DFT-PBEsol run on Ca4TeSF4 (space group Cmmm), +1.2% uniaxial strain along [010] finished: onset of strong absorption (10 per μm) = 3.104 eV, reflectance at 589 nm = 16.91 %, refractive index at 589 nm = 2.397, extinction coefficient at 589 nm = 0.000, refractive index at 193 nm = 1.476, extinction coefficient at 193 nm = 1.558
rev-vdW-DF2 run on Hf2 S4 Se2 Sn1 (space group No. 156), +0.75% equibiaxial strain in (0001) finished: onset of strong absorption (10 per μm) = 1.754 eV, reflectance at 589 nm = 40.16 %, refractive index at 589 nm = 4.058, extinction coefficient at 589 nm = 1.243, refractive index at 193 nm = 1.877, extinction coefficient at 193 nm = 2.487
LAK run on perovskite MgGeO3 (space group Pnma) finished: onset of strong absorption (10 per μm) = 5.146 eV, reflectance at 589 nm = 9.240 %, refractive index at 589 nm = 1.873, extinction coefficient at 589 nm = 0.000, refractive index at 193 nm = 2.114, extinction coefficient at 193 nm = 0.307; vs experimental value: MgGeO3 (phase not stated): refractive index 1.755 (at 589 nm, middle principal value)
GW (G₀W₀@r2SCAN) run on F7 Ga1 Rb1 Sc1 (space group No. 74) finished: onset of strong absorption (10 per μm) = 10.01 eV, reflectance at 589 nm = 3.232 %, refractive index at 589 nm = 1.438, extinction coefficient at 589 nm = 0.000, refractive index at 193 nm = 1.504, extinction coefficient at 193 nm = 0.000